DFT results

At the PBEsol level, Ge4SnSSe4 (R3m) shows a density of 5.649 g/cm³, a mean distance to the nearest neighbour of 2.686 Å, a lattice constant a of 3.940 Å, a lattice constant c of 49.66 Å and a mean distance from the Ge site to its 6 nearest neighbours of 2.797 Å.